Computed values

transition-state theory on HSE06-D3(BJ)//r²SCAN+rVV10 gives the reaction O-H* + O-AlMe2* → (O)2AlMe* + CH4 (later ligand exchange; following O-H* + AlMe3 → O-AlMe2* + CH4; the grafted Al is bonded to one O and one OH of the surface) on (101) surface of α-cristobalite SiO2 with 4.9 Q³ silanols per nm² (1.63 nm² cell) (remark: r2SCAN+rVV10 missed its lab check on barriers) a decimal log of the per-second rate constant for surmounting the reaction barrier at 100 °C of 6.5, a decimal log of the per-second rate constant for surmounting the reaction barrier at 200 °C of 8.0, a decimal log of the per-second rate constant for surmounting the reaction barrier at 300 °C of 9.0 and a decimal log of the per-second rate constant for surmounting the reaction barrier at 400 °C of 9.7.